Calculated properties

1. FeGa₂ (space group I4/mmm, no. 139): r²SCAN net spin moment 0.00 μB/atom
2. CsMn₂SbBr₂ (space group P6₃/mmc, no. 194): r²SCAN net spin moment 0.00 μB/atom
3. LaYH₄ (space group R3̄m, no. 166): r²SCAN net spin moment 0.00 μB/atom
4. TiTa₂AgZnSn₂Ge (space group P4/m, no. 83): r²SCAN net spin moment 0.00 μB/atom
5. CaMnHf₂Se₆ (space group Cmc2₁, no. 36): r²SCAN net spin moment 0.00 μB/atom
6. Ti₂VMoB₈ (space group R3m, no. 160): r²SCAN net spin moment 0.00 μB/atom
7. Hf₂Ta₄W₆Si (space group R3̄m, no. 166): r²SCAN net spin moment 0.00 μB/atom
8. Y₂RuO₅ (space group C2/c, no. 15): r²SCAN net spin moment 0.00 μB/atom
9. Ti₂Zn₃Si (space group P1̄, no. 2): r²SCAN (remark: the magnetic order is undecided) net spin moment 0.21 μB/atom
10. ordered MnSn₀.₅Ge₀.₅ (space group P1̄, no. 2): r²SCAN (remark: the magnetic order is undecided) net spin moment 1.46 μB/atom
11. HfCo₂Bi (space group P3, no. 143): r2SCAN+rVV10 (remark: the magnetic order is undecided) net spin moment 0.45 μB/atom
12. Ge3MoSe6 (space group P2/c): r2SCAN+rVV10 net spin moment 0.00 μB/atom